r²SCAN-D4/SMD//B3LYP-D4 predicts that the Si(NHSiH₃)₂(NH₂)-NHSiH₃ + 2 HF reaction in water (Si–N cleavage, silicon nitride cluster model) (with 3 extra water molecules treated explicitly, 1 mol L⁻¹ preassembled etchant, via an associative pathway) (remark: this method missed its lab check) has a Gibbs energy of the reactant complex relative to the separated reactants (25 °C) of -18.9 kJ/mol, a Gibbs energy of the first transition state relative to the separated reactants (Si-F forms and H transfer, 25 °C) of 11.2 kJ/mol, a Gibbs energy of the first intermediate relative to the separated reactants (adduct, 25 °C) of -47.0 kJ/mol, a Gibbs energy of the second transition state relative to the separated reactants (2 H transfers, 25 °C) of -41.4 kJ/mol, a Gibbs energy of the second intermediate relative to the separated reactants (adduct, 25 °C) of -50.5 kJ/mol and a Gibbs energy of the third transition state relative to the separated reactants (Si-N breaks, 25 °C) of -14.6 kJ/mol.

ωB97M-V/SMD//B3LYP-D4 predicts that Si-O acid hydrolysis of Si(OH)₂F-OH by H₃O⁺(aq) (3 extra explicit H2O, [etchant] = 1 M, associative pathway) (remark: this method missed its lab check; probably too high, as the hydronium must stay beside the bond) has a Gibbs energy of the reactant complex relative to the separated reactants (25 °C) of 29.9 kJ/mol, a Gibbs energy of the first intermediate relative to the separated reactants (adduct, 25 °C) of 61.4 kJ/mol, a Gibbs energy of the second intermediate relative to the separated reactants (adduct, 25 °C) of 59.4 kJ/mol, a Gibbs energy of the third intermediate relative to the separated reactants (adduct, 25 °C) of 60.5 kJ/mol, a Gibbs energy of the fourth transition state relative to the separated reactants (Si-O breaks, 25 °C) of 62.3 kJ/mol and a Gibbs energy of the product complex relative to the separated reactants (25 °C) of 27.8 kJ/mol.

PBE0-D3(BJ)/SMD//B3LYP-D4 gives Si–N bond cleavage in water of the SiON model cluster Si(OSiH₃)₃–NHSiH₃ by two equivalents of HF (with 3 extra water molecules treated explicitly, 1 mol L⁻¹ preassembled etchant, via an associative pathway) (remark: this method missed its lab check) a Gibbs energy of the reactant complex relative to the separated reactants (25 °C) of 29.7 kJ/mol, a Gibbs energy of the first transition state relative to the separated reactants (Si-F forms, 25 °C) of 56.6 kJ/mol, a Gibbs energy of the intermediate relative to the separated reactants (adduct, 25 °C) of 10.3 kJ/mol, a Gibbs energy of the second transition state relative to the separated reactants (Si-N breaks, 25 °C) of 26.3 kJ/mol and a Gibbs energy of the product complex relative to the separated reactants (25 °C) of -27.5 kJ/mol.

r²SCAN-D4/SMD//B3LYP-D4 predicts that F⁻-induced Si–O scission of Si(OH)₃-OSi(NH₂)₃ (SiON cluster model) in water (3 extra explicit H2O, [etchant] = 1 M, associative pathway) (remark: this method missed its lab check) has a Gibbs energy of the reactant complex relative to the separated reactants (25 °C) of 3.5 kJ/mol, a Gibbs energy of the first transition state relative to the separated reactants (Si-F forms, 25 °C) of 40.9 kJ/mol, a Gibbs energy of the intermediate relative to the separated reactants (adduct, 25 °C) of 29.1 kJ/mol, a Gibbs energy of the second transition state relative to the separated reactants (Si-O breaks, 25 °C) of 49.2 kJ/mol and a Gibbs energy of the product complex relative to the separated reactants (25 °C) of 15.2 kJ/mol.

r²SCAN-D4/SMD//B3LYP-D4 gives Si–O bond cleavage by H2O in the titanium silicate cluster SiF₃-OTi(OH)₃ in aqueous solution (associative pathway in pure water, 3 extra explicit H2O) (remark: this method missed its lab check; includes the metal's uptake of water; the metal may hold too few waters; forms with a further bridge, which can be much lower, were left out) a Gibbs energy of the reactant complex relative to the separated reactants (25 °C) of -8.8 kJ/mol, a Gibbs energy of the first transition state relative to the separated reactants (Si-O forms and H transfer, 25 °C) of 25.6 kJ/mol, a Gibbs energy of the first intermediate relative to the separated reactants (adduct, 25 °C) of -15.2 kJ/mol, a Gibbs energy of the second transition state relative to the separated reactants (H transfer, 25 °C) of 17.9 kJ/mol, a Gibbs energy of the second intermediate relative to the separated reactants (adduct, 25 °C) of 16.3 kJ/mol and a Gibbs energy of the product complex relative to the separated reactants (25 °C) of -7.7 kJ/mol.

ωB97M-V/C-PCM//B3LYP-D4 predicts that the reaction Si(SiH₃)F₂-SiH₃ + HF₂⁻ (Si-Si cleavage, aqueous, Si cluster model) (microsolvated with 1 extra H2O, 1 mol·L⁻¹ etchant, associative (via adduct)) (remark: this method missed its lab check; with so few waters the separated reactants lie too high, so the etchant seems too reactive) has a Gibbs energy of the reactant complex relative to the separated reactants (25 °C) of 23.7 kJ/mol, a Gibbs energy of the first intermediate relative to the separated reactants (adduct, 25 °C) of -4.7 kJ/mol, a Gibbs energy of the second transition state relative to the separated reactants (Si-Si breaks, 25 °C) of 49.6 kJ/mol, a Gibbs energy of the second intermediate relative to the separated reactants (with the bond broken and a new group on the center, 25 °C) of 45.6 kJ/mol and a Gibbs energy of the product complex relative to the separated reactants (25 °C) of -145.4 kJ/mol.

ωB97M-V/C-PCM//B3LYP-D4 gives the aqueous cleavage of the Si-O bond of Si(OSiH3)2(O⁻)-OSiH3 (a cluster model of SiO2 in an alkali) by OH⁻ (3 extra explicit H2O, [etchant] = 1 M, associative pathway) (remark: this method missed its lab check; continuum solvation is poor at so high a charge) a Gibbs energy of the reactant complex relative to the separated reactants (25 °C) of 22.6 kJ/mol, a Gibbs energy of the first transition state relative to the separated reactants (Si-O forms and H transfer, 25 °C) of 76.4 kJ/mol, a Gibbs energy of the intermediate relative to the separated reactants (adduct, 25 °C) of 25.9 kJ/mol, a Gibbs energy of the second transition state relative to the separated reactants (Si-O breaks, 25 °C) of 36.4 kJ/mol and a Gibbs energy of the product complex relative to the separated reactants (25 °C) of -16.2 kJ/mol.

ωB97M-V/C-PCM//B3LYP-D4 predicts that cleavage of the SiF₂-Si back bond (the Si-Si bond) by aqueous OH⁻ and N(CH₃)₄⁺ on an edge of a ten-atom Si cluster capped with H, representing a Si(100) face (with 3 extra water molecules treated explicitly, 1 mol L⁻¹ preassembled etchant, via an associative pathway) (remark: this method missed its lab check) has a Gibbs energy of the reactant complex relative to the separated reactants (25 °C) of 40.4 kJ/mol, a Gibbs energy of the first intermediate relative to the separated reactants (adduct, 25 °C) of -69.7 kJ/mol, a Gibbs energy of the second transition state relative to the separated reactants (Si-Si breaks, 25 °C) of -47.7 kJ/mol, a Gibbs energy of the second intermediate relative to the separated reactants (with the bond broken and a new group on the center, 25 °C) of -55.8 kJ/mol, a Gibbs energy of the third transition state relative to the separated reactants (H transfer, 25 °C) of -54.6 kJ/mol and a Gibbs energy of the product complex relative to the separated reactants (25 °C) of -168.6 kJ/mol.

ωB97M-V/SMD//B3LYP-D4 gives the wet-chemical oxidation of SiGe by aqueous H₂O₂ as modeled at the Si-Si bond of the SiF₃-Si(GeH₃)₃ cluster (stepwise oxidation mechanism, 3 additional explicit waters, etchant concentration 1 mol/L) (remark: this method missed its lab check) a Gibbs energy of the reactant complex relative to the separated reactants (25 °C) of 33.3 kJ/mol, a Gibbs energy of the first transition state relative to the separated reactants (Si-O forms and H transfer, 25 °C) of 36.4 kJ/mol, a Gibbs energy of the intermediate relative to the separated reactants (adduct, 25 °C) of 33.2 kJ/mol, a Gibbs energy of the second transition state relative to the separated reactants (2 Si-O bonds form, Si-Si breaks, O-O breaks and H transfer, 25 °C) of 67.7 kJ/mol and a Gibbs energy of the product complex relative to the separated reactants (25 °C) of -492.5 kJ/mol.

LC-ωPBE-D3(BJ)/SMD//B3LYP-D4 predicts that the aqueous cleavage of the Si-O bond of Si(OH)-O at a corner of the cube Si8O12, whose other corners bear H (a cluster model of SiO2) by HF (3 extra explicit H2O, [etchant] = 1 M, associative pathway) (remark: this method missed its lab check) has a Gibbs energy of the reactant complex relative to the separated reactants (25 °C) of 21.7 kJ/mol, a Gibbs energy of the first transition state relative to the separated reactants (Si-F forms and H transfer, 25 °C) of 62.1 kJ/mol, a Gibbs energy of the intermediate relative to the separated reactants (adduct, 25 °C) of 57.0 kJ/mol, a Gibbs energy of the second transition state relative to the separated reactants (Si-O breaks and 2 H transfers, 25 °C) of 62.9 kJ/mol and a Gibbs energy of the product complex relative to the separated reactants (25 °C) of 14.0 kJ/mol.

ωB97M-V/C-PCM//B3LYP-D4 predicts that the silicon nitride wet-etch step in which aqueous HF with HCl breaks the Si-N bond of the model cluster Si(NHSiH₃)(OH)₂-NHSiH₃ (with 3 extra water molecules treated explicitly, 1 mol L⁻¹ preassembled etchant, via an associative pathway) (remark: this method missed its lab check) has a Gibbs energy of the reactant complex relative to the separated reactants (25 °C) of -6.9 kJ/mol, a Gibbs energy of the first transition state relative to the separated reactants (Si-F forms and 3 H transfers, 25 °C) of 20.7 kJ/mol, a Gibbs energy of the intermediate relative to the separated reactants (adduct, 25 °C) of -23.6 kJ/mol, a Gibbs energy of the second transition state relative to the separated reactants (Si-N breaks, 25 °C) of -15.1 kJ/mol and a Gibbs energy of the product complex relative to the separated reactants (25 °C) of -79.7 kJ/mol.

r²SCAN-D4/SMD//B3LYP-D4 predicts that HF₂⁻ attack on a Si(OH)₂F-OSi(OH)₃ cluster representing SiO₂ with Si–O bond rupture in aqueous medium (2 extra explicit H2O, [etchant] = 1 M, associative pathway) (remark: this method missed its lab check) has a Gibbs energy of the reactant complex relative to the separated reactants (25 °C) of -23.2 kJ/mol, a Gibbs energy of the first transition state relative to the separated reactants (Si-F forms, 25 °C) of 8.0 kJ/mol, a Gibbs energy of the intermediate relative to the separated reactants (adduct, 25 °C) of -6.8 kJ/mol, a Gibbs energy of the second transition state relative to the separated reactants (Si-O breaks and H transfer, 25 °C) of 18.4 kJ/mol and a Gibbs energy of the product complex relative to the separated reactants (25 °C) of -22.7 kJ/mol.